| Compound | System | Theory | W–O(leaving group) Wiberg bond index | q_IAO(central W) [e] | net atomic charge of the leaving O from IAO population analysis [e] |
|---|---|---|---|---|---|
| the transition state in the aqueous cleavage of the W-O bond of WO2(OH)-OWO2OH (a cluster model of WO3) by water | 4 further explicit waters, in pure water, hydrolysis; at this point: W-O breaks | ωB97M-V/SMD//B3LYP-D4 | 0.03 | 2.09 | -0.72 |